At the PET-OMat-S (machine-learned potential) level, SnIr2LaSi in I4mm shows a single-crystal elastic constant C44 of 75.81 GPa, a ν_H of 0.253, a polycrystalline P-wave velocity of 4.388 km s⁻¹, a polycrystalline transverse sound velocity of 2.522 km s⁻¹ and a Debye characteristic temperature from elastic data of 307.0 K.